DFT results

[PBEsol] Cd₃SeTe₂ (I4̄m2, tetragonal), (100) facet, film 9.0 angstroms in thickness: mean distance to the nearest neighbour = 2.680 Å, distance between the film's outermost nuclei = 7.289 Å, shortest distance between two atoms = 2.580 Å